Calculated properties

At the TASK on r2SCAN+rVV10 geometries level, a ferroelectric Pca2_1 ZrO2(111) film sandwiched between Ru(0001) electrodes under short-circuit conditions (6 cation planes thick, hcp Ru strained to fit the film, abrupt single-domain model, polarization counted from cubic fluorite, with 1 O added for each outermost cation at its top interface) (remark: not checked against measurements) shows a difference in electron barrier height averaged over both contacts (upward minus downward polarisation) of -0.34 eV.
At the RPBE on r2SCAN+rVV10 geometries level, the TiN/o-Hf0.5Zr0.5O2/TiN stack in short circuit ((001)-oriented Pca2_1 film, N-terminated (111) electrodes) (8 cation planes thick, ordered alloy, rock-salt TiN strained to fit the film, abrupt single-domain model, polarization counted from cubic fluorite, with 1 O added for each outermost cation at its top interface) (remark: not checked against measurements; an electrode reconstructed; sensitive to spin) shows a difference in electron barrier height averaged over both contacts (upward minus downward polarisation) of -1.75 eV.
According to RPBE on r2SCAN+rVV10 geometries, a ferroelectric Pca2_1 ZrO2(001) film sandwiched between W(110) electrodes under short-circuit conditions (8 cation planes thick, bcc W strained to fit the film, abrupt single-domain model, polarization counted from cubic fluorite, with 1 O removed for each outermost cation at its top interface) (remark: not checked against measurements) has a difference in electron barrier height averaged over both contacts (upward minus downward polarisation) of -0.60 eV and an E_up − E_down per unit area of 0.47 J/m².
According to PBEsol on r2SCAN+rVV10 geometries, a capacitor at V = 0 (film: wurtzite Al0.67Sc0.33N (0001), both electrodes: TiN (111) with Ti termination) (8 cation planes thick, ordered alloy with zigzag chains of the rarer cation, rock-salt TiN strained to fit the film, single domain, with Si in place of all the outermost cations at its top interface) (remark: not checked against measurements; the electrode is strained by up to 5.6%; an interface reacted; carriers spilled into the film in r2SCAN+rVV10, so barriers and fields reflect a pinned band edge, not the interface) has a difference in electron barrier height averaged over both contacts (upward minus downward polarisation) of 0.45 eV.
According to RPBE on r2SCAN+rVV10 geometries, a metal-ferroelectric-metal stack of (111)-oriented Pca2_1 Hf0.5Zr0.5O2 and Rh(111) electrodes at zero bias (6 cation planes thick, ordered alloy, fcc Rh strained to fit the film, abrupt single-domain model, polarization counted from cubic fluorite, with 1/2 F added for each outermost cation at its top interface) (remark: not checked against measurements; rough, as the potential in the film isn't linear) has a difference in electron barrier height averaged over both contacts (upward minus downward polarisation) of 0.20 eV.
At the TASK on r2SCAN+rVV10 geometries level, a metal-ferroelectric-metal stack of (111)-oriented Pca2_1 Hf0.5Zr0.5O2 and Pt(111) electrodes at zero bias (6 cation planes thick, ordered alloy, fcc Pt strained to fit the film, abrupt single-domain model, polarization counted from cubic fluorite, with 1 O removed for each outermost cation at its top interface) (remark: not checked against measurements; an electrode reconstructed) shows a difference in electron barrier height averaged over both contacts (upward minus downward polarisation) of -0.34 eV.
According to PBEsol on r2SCAN+rVV10 geometries, the TaN/o-Hf0.5Zr0.5O2/TaN stack in short circuit ((001)-oriented Pca2_1 film, Ta-terminated (111) electrodes) (8 cation planes thick, ordered alloy, rock-salt TaN strained to fit the film, abrupt single-domain model, polarization counted from cubic fluorite, with 1 O removed for each outermost cation at its top interface) (remark: not checked against measurements; an electrode reconstructed) has a difference in electron barrier height averaged over both contacts (upward minus downward polarisation) of -0.83 eV and an E_up − E_down per unit area of 0.14 J/m².
At the PBEsol on r2SCAN+rVV10 geometries level, a ferroelectric Pca2_1 Hf0.5Zr0.5O2(111) film sandwiched between Ru(0001) electrodes under short-circuit conditions (6 cation planes thick, ordered alloy, hcp Ru strained to fit the film, abrupt single-domain model, polarization counted from cubic fluorite, with In in place of all the outermost cations and 1/2 O removed for each outermost cation at its top interface) (remark: not checked against measurements) shows a difference in electron barrier height averaged over both contacts (upward minus downward polarisation) of 0.04 eV and an E_up − E_down per unit area of -0.61 J/m².